crystal & symmetry & method & result \\
\hline
copper palladium sulfide (Cu$_{5}$PdS$_{4}$) & Pmmn, no. 59 & r²SCAN & unscreened Drude plasma frequency ħω_p 2.91 eV; lowest unscreened intraband plasma energy over electric-field directions 2.60 eV; lowest plasmon energy ħω_pl 18.62 eV; quasi-static Q$_{LSPR}$ (−ε$_{1}$/ε$_{2}$) at 633 nm 0.10; total solar absorptance of an opaque surface 56 %; T$_{lum}$ (film thickness 10 nm) 69 % \\
iridium boride (Ir$_{2}$B) & P6$_{3}$/mmc, no. 194 & r²SCAN & unscreened Drude plasma frequency ħω_p 7.61 eV; lowest unscreened intraband plasma energy over electric-field directions 6.19 eV; lowest plasmon energy ħω_pl 14.98 eV; quasi-static Q$_{LSPR}$ (−ε$_{1}$/ε$_{2}$) at 633 nm 0.01; total solar absorptance of an opaque surface 33 %; T$_{lum}$ (film thickness 10 nm) 18 % \\
MoN (molybdenum mononitride) & P6$_{3}$/mmc, no. 194 & r²SCAN & unscreened Drude plasma frequency ħω_p 6.84 eV; lowest unscreened intraband plasma energy over electric-field directions 3.50 eV; lowest plasmon energy ħω_pl 15.39 eV; quasi-static Q$_{LSPR}$ (−ε$_{1}$/ε$_{2}$) at 633 nm 0.78; total solar absorptance of an opaque surface 32 %; T$_{lum}$ (film thickness 10 nm) 36 % \\
Ag2SF & Imma & r²SCAN & unscreened Drude plasma frequency ħω_p 3.32 eV; lowest unscreened intraband plasma energy over electric-field directions 1.90 eV; lowest plasmon energy ħω_pl 2.36 eV; energy width of the transparent range above the plasmon 0.52 eV; quasi-static Q$_{LSPR}$ (−ε$_{1}$/ε$_{2}$) at 633 nm 0.51; total solar absorptance of an opaque surface 55 % \\
protactinium telluride (Pa$_{7}$Te) & Fm$\bar{3}$m, no. 225 & r²SCAN & unscreened Drude plasma frequency ħω_p 5.18 eV; lowest plasmon energy ħω_pl 13.85 eV; quasi-static Q$_{LSPR}$ (−ε$_{1}$/ε$_{2}$) at 633 nm 0.44; total solar absorptance of an opaque surface 26 %; T$_{lum}$ (film thickness 10 nm) 11 %; mean imaginary dielectric constant ε₂ due to interband transitions at wavelengths of 800 to 2500 nm 68 \\
rhodium zinc indium boride (Rh$_{5}$Zn$_{2}$InB$_{2}$) & P4/mbm, no. 127 & r²SCAN & unscreened Drude plasma frequency ħω_p 4.15 eV; lowest unscreened intraband plasma energy over electric-field directions 3.16 eV; lowest plasmon energy ħω_pl 15.45 eV; total solar absorptance of an opaque surface 44 %; T$_{lum}$ (film thickness 10 nm) 27 %; hyperbolic window width 0.00 eV \\
intermetallic V$_{5}$MnRu$_{2}$ & I4/mmm, no. 139 & r²SCAN & unscreened Drude plasma frequency ħω_p 4.39 eV; lowest unscreened intraband plasma energy over electric-field directions 3.94 eV; lowest plasmon energy ħω_pl 10.76 eV; total solar absorptance of an opaque surface 37 %; T$_{lum}$ (film thickness 10 nm) 10 %; hyperbolic window width 0.00 eV \\
La$_{4}$ON$_{3}$ & Pm$\bar{3}$m, no. 221 & r²SCAN & unscreened Drude plasma frequency ħω_p 3.75 eV; lowest plasmon energy ħω_pl 1.43 eV; energy width of the transparent range above the plasmon 0.28 eV; total solar absorptance of an opaque surface 63 %; T$_{lum}$ (film thickness 10 nm) 72 %; mean imaginary dielectric constant ε₂ due to interband transitions at wavelengths of 800 to 2500 nm 0.82 \\
Y2MgPt2 & P4/mbm & r²SCAN & unscreened Drude plasma frequency ħω_p 4.05 eV; lowest unscreened intraband plasma energy over electric-field directions 3.38 eV; lowest plasmon energy ħω_pl 11.74 eV; quasi-static Q$_{LSPR}$ (−ε$_{1}$/ε$_{2}$) at 633 nm 0.55; total solar absorptance of an opaque surface 39 %; T$_{lum}$ (film thickness 10 nm) 36 % \\
yttrium tin telluride (Y$_{6}$SnTe$_{5}$) & C2/m, no. 12 & r²SCAN+rVV10 & unscreened Drude plasma frequency ħω_p 4.32 eV; lowest unscreened intraband plasma energy over electric-field directions 4.03 eV; lowest plasmon energy ħω_pl 1.53 eV; energy width of the transparent range above the plasmon 0.00 eV; total solar absorptance of an opaque surface 54 %; T$_{lum}$ (film thickness 10 nm) 51 % \\
intermetallic Pd$_{5}$Pt$_{2}$Au$_{5}$ & C2/m, no. 12 & r²SCAN & unscreened Drude plasma frequency ħω_p 5.35 eV; lowest unscreened intraband plasma energy over electric-field directions 4.88 eV; quasi-static Q$_{LSPR}$ (−ε$_{1}$/ε$_{2}$) at 633 nm 0.62; total solar absorptance of an opaque surface 31 %; T$_{lum}$ (film thickness 10 nm) 27 %; hyperbolic window width 0.00 eV \\
intermetallic Ba$_{3}$Ag$_{2}$In$_{4}$ & C2/m, no. 12 & r²SCAN & unscreened Drude plasma frequency ħω_p 2.74 eV; lowest unscreened intraband plasma energy over electric-field directions 2.13 eV; lowest plasmon energy ħω_pl 9.77 eV; quasi-static Q$_{LSPR}$ (−ε$_{1}$/ε$_{2}$) at 633 nm 0.33; total solar absorptance of an opaque surface 45 %; T$_{lum}$ (film thickness 10 nm) 34 % \\
ytterbium vanadium oxide (YbVO$_{3}$) & P$\bar{1}$, no. 2 & r²SCAN+U & unscreened Drude plasma frequency ħω_p 0.39 eV; lowest unscreened intraband plasma energy over electric-field directions 0.26 eV; lowest plasmon energy ħω_pl 14.19 eV; total solar absorptance of an opaque surface 82 %; T$_{lum}$ (film thickness 10 nm) 89 %; hyperbolic window width 0.00 eV \\
Sn$_{2}$Se$_{2}$S & Immm, no. 71 & r²SCAN+rVV10 & unscreened Drude plasma frequency ħω_p 3.58 eV; lowest unscreened intraband plasma energy over electric-field directions 2.70 eV; lowest plasmon energy ħω_pl 1.46 eV; energy width of the transparent range above the plasmon 0.00 eV; total solar absorptance of an opaque surface 55 %; T$_{lum}$ (film thickness 10 nm) 30 % \\
intermetallic Mg$_{4}$Rh$_{2}$Cu & R$\bar{3}$m, no. 166 & r²SCAN & unscreened Drude plasma frequency ħω_p 5.00 eV; lowest unscreened intraband plasma energy over electric-field directions 4.59 eV; lowest plasmon energy ħω_pl 12.57 eV; quasi-static Q$_{LSPR}$ (−ε$_{1}$/ε$_{2}$) at 633 nm 0.68; total solar absorptance of an opaque surface 32 %; T$_{lum}$ (film thickness 10 nm) 30 % \\
ZrCo4Ga & F-43m & r²SCAN & unscreened Drude plasma frequency ħω_p 3.34 eV; lowest plasmon energy ħω_pl 15.80 eV; quasi-static Q$_{LSPR}$ (−ε$_{1}$/ε$_{2}$) at 633 nm 0.03; total solar absorptance of an opaque surface 39 %; T$_{lum}$ (film thickness 10 nm) 16 %; mean imaginary dielectric constant ε₂ due to interband transitions at wavelengths of 800 to 2500 nm 42 \\
AuCu3-type YbSn$_{3}$ & - & r²SCAN & unscreened Drude plasma frequency ħω_p 4.98 eV; lowest plasmon energy ħω_pl 13.84 eV; quasi-static Q$_{LSPR}$ (−ε$_{1}$/ε$_{2}$) at 633 nm 1.0; total solar absorptance of an opaque surface 20 %; T$_{lum}$ (film thickness 10 nm) 15 %; mean imaginary dielectric constant ε₂ due to interband transitions at wavelengths of 800 to 2500 nm 87 \\
SrIr3Zn2 & P6/mmm & r²SCAN & unscreened Drude plasma frequency ħω_p 3.91 eV; lowest unscreened intraband plasma energy over electric-field directions 3.79 eV; lowest plasmon energy ħω_pl 13.77 eV; quasi-static Q$_{LSPR}$ (−ε$_{1}$/ε$_{2}$) at 633 nm 0.34; total solar absorptance of an opaque surface 33 %; T$_{lum}$ (film thickness 10 nm) 19 % \\
Sc2HfNb3N6 & C2/m & r²SCAN & unscreened Drude plasma frequency ħω_p 5.01 eV; lowest unscreened intraband plasma energy over electric-field directions 3.31 eV; lowest plasmon energy ħω_pl 15.40 eV; quasi-static Q$_{LSPR}$ (−ε$_{1}$/ε$_{2}$) at 633 nm 0.53; total solar absorptance of an opaque surface 33 %; T$_{lum}$ (film thickness 10 nm) 29 % \\
intermetallic PdAuIn$_{2}$ & P$\bar{3}$m1, no. 164 & r²SCAN & unscreened Drude plasma frequency ħω_p 7.57 eV; lowest unscreened intraband plasma energy over electric-field directions 5.72 eV; lowest plasmon energy ħω_pl 9.00 eV; quasi-static Q$_{LSPR}$ (−ε$_{1}$/ε$_{2}$) at 633 nm 1.4; total solar absorptance of an opaque surface 25 %; T$_{lum}$ (film thickness 10 nm) 38 % \\
double perovskite Ba$_{2}$ZnOsO$_{6}$ & - & r²SCAN & unscreened Drude plasma frequency ħω_p 1.49 eV; lowest plasmon energy ħω_pl 0.77 eV; energy width of the transparent range above the plasmon 1.68 eV; total solar absorptance of an opaque surface 79 %; T$_{lum}$ (film thickness 10 nm) 83 %; mean imaginary dielectric constant ε₂ due to interband transitions at wavelengths of 800 to 2500 nm 0.17 \\
intermetallic Y$_{3}$Mg$_{11}$ & Immm, no. 71 & r²SCAN & unscreened Drude plasma frequency ħω_p 3.66 eV; lowest unscreened intraband plasma energy over electric-field directions 3.49 eV; lowest plasmon energy ħω_pl 11.18 eV; quasi-static Q$_{LSPR}$ (−ε$_{1}$/ε$_{2}$) at 633 nm 0.29; total solar absorptance of an opaque surface 33 %; T$_{lum}$ (film thickness 10 nm) 26 % \\
Tb$_{5}$Si$_{3}$B & P6$_{3}$/mcm, no. 193 & r²SCAN & unscreened Drude plasma frequency ħω_p 2.18 eV; lowest unscreened intraband plasma energy over electric-field directions 1.66 eV; lowest plasmon energy ħω_pl 14.73 eV; total solar absorptance of an opaque surface 50 %; T$_{lum}$ (film thickness 10 nm) 31 %; hyperbolic window width 0.00 eV \\
La3Rh2In3 & C2/m & r²SCAN & unscreened Drude plasma frequency ħω_p 2.85 eV; lowest unscreened intraband plasma energy over electric-field directions 2.40 eV; lowest plasmon energy ħω_pl 12.04 eV; quasi-static Q$_{LSPR}$ (−ε$_{1}$/ε$_{2}$) at 633 nm 0.08; total solar absorptance of an opaque surface 44 %; T$_{lum}$ (film thickness 10 nm) 27 % \\